Calculated properties

At the r²SCAN+rVV10 level, a Pca2_1 ZrO$_2$ (011) slab in vacuum (8 cation layers) (38 Å² surface cell with 1 N on the positive face and 1 F on the negative, each in place of one O, polar along [001]) (remark: not checked against measurements) shows an average cation Bader charge in cation layer 1 (counted from the positive polar surface) of 2.56 e, an average cation Bader charge in cation layer 2 (counted from the positive polar surface) of 2.61 e, an average cation Bader charge in cation layer 3 (counted from the positive polar surface) of 2.65 e, an average cation Bader charge in cation layer 4 (counted from the positive polar surface) of 2.68 e, an average cation Bader charge in cation layer 5 (counted from the positive polar surface) of 2.68 e and an average cation Bader charge in cation layer 6 (counted from the positive polar surface) of 2.67 e.
According to r²SCAN+rVV10, a free-standing (111) film of 5 cation layers cut from polar orthorhombic (Pca21) HfO2 (polar axis c, with 4 HF taken up on each face per 45 Å² cell) (remark: not checked against measurements) has an average cation Bader charge in cation layer 1 (counted from the positive polar surface) of 2.69 e, an average cation Bader charge in cation layer 2 (counted from the positive polar surface) of 2.67 e, an average cation Bader charge in cation layer 3 (counted from the positive polar surface) of 2.66 e, an average cation Bader charge in cation layer 4 (counted from the positive polar surface) of 2.66 e and an average cation Bader charge in cation layer 5 (counted from the positive polar surface) of 2.70 e.
According to r²SCAN+rVV10, a free-standing (211) film of 3 cation layers cut from antipolar orthorhombic (Pbca) Hf0.5Zr0.5O2 (indexed on a 10.0 × 5.2 × 5.1 Å cell, Hf and Zr in alternate planes, bare) (remark: not checked against measurements) has a layer-averaged cation Bader charge (cation layer 1 from the surface, mean of top and bottom) of 2.64 e and a layer-averaged cation Bader charge (cation layer 2 from the surface, mean of top and bottom) of 2.67 e.